Calculated properties

| Crystal | Symmetry | System | Functional | Result |
|---|---|---|---|---|
| Ga4AlAs5 | Cm | +2% uniaxial strain along [010] | PBE | mean atomic volume 24.2 A^3/atom |
| PbBr2 (lead bromide) | Pnma | -2% uniaxial strain along [100] | rev-vdW-DF2 | longest Pb bond length in the first coordination shell 3.059 angstrom; average strain perpendicular to the loading direction 0.422 % |
| Au2In3Sb (gold indium antimonide) | R3m | - | PBEsol | mean atomic volume 23.9 A^3/atom |
| TiTaCo2Si2 | Pmn21 | - | LDA | DOS within ~0.4 eV of EF 0.643 states/eV per atom |